DFT results

compound & space group & theory & remark & ΔE$_{mix}$ vs. R$\bar{3}$ Cs$_{3}$RhF$_{6}$ and R$\bar{3}$ Rb$_{3}$RhF$_{6}$ [meV atom⁻¹] \\
\hline
cesium rubidium rhodium fluoride (CsRb$_{2}$RhF$_{6}$) & R$\bar{3}$ & HSE12 & doubtful: it includes the strain energy of another functional's geometry & 14.83 \\